DFT results

La2Cu3Zn4Al (P-4m2) | DFT-r2SCAN | density: 6.76 g cm⁻³
W2MoSe2S4 (P-6m2) | r2SCAN+rVV10 | density: 7.10 g cm⁻³
CuAs2F8 (C2/m) | r2SCAN+rVV10 (remark: elastically unstable) | density: 3.66 g cm⁻³
cubic MnZrF6 | r2SCAN+U | density: 3.08 g cm⁻³ [expt.: density 3.177 g/cm³ (cubic, ordered ReO3 type, X-ray density)]
LaNiCuGa2 (P4/nmm) | DFT-r2SCAN | density: 7.46 g cm⁻³
rhombohedral Th2Co17 | DFT-r2SCAN | density: 9.96 g cm⁻³
Ca10V6O25 (P-3) | DFT-r2SCAN | density: 3.26 g cm⁻³
CaTi2O5 (Cmcm) | DFT-r2SCAN (remark: elastically unstable) | density: 3.02 g cm⁻³
Ba2LaRuO6 (R-3) | DFT-r2SCAN | density: 6.46 g cm⁻³
CrNiRh4Ga2 (P4/mmm) | DFT-r2SCAN | density: 10.4 g cm⁻³
BaSnRuO6 (P-31c) | DFT-r2SCAN (remark: elastically unstable) | density: 5.36 g cm⁻³
KNa(O2)3 (P-1) | DFT-r2SCAN | density: 2.28 g cm⁻³
VMn2As (Fm-3m) | DFT-r2SCAN | density: 6.86 g cm⁻³
La2AgIrO6 (R-3) | DFT-r2SCAN | density: 8.10 g cm⁻³
MgNiCoO4 (Imma) | r2SCAN+U | density: 5.04 g cm⁻³
Na4LiCe3Se8 (R-3m) | r2SCAN+rVV10 | density: 4.65 g cm⁻³